formula; symmetry; theory; Reuss bulk modulus at room temperature from a machine-learning interatomic potential [GPa]
Hf3GeO8; I-42m; a learned potential, Reuss's bound at 300 K, on a structure that the potential relaxed and DFT didn't; 229.1
Fe3B2; P4/mbm; a learned potential, Reuss's bound at 300 K, on a structure that the potential relaxed and DFT didn't; 224.4
LiLa₂SbO₆; P2₁/c; a learned potential, Reuss's bound at 300 K, on a structure that the potential relaxed and DFT didn't; 94.4
Ga₂Te₅; I4/m; a learned potential, Reuss's bound at 300 K, on a structure that the potential relaxed and DFT didn't; 23.9
spinel ZnIn2O4; Fd-3m; a learned potential, Reuss's bound at 300 K, on a structure that the potential relaxed and DFT didn't; 159.3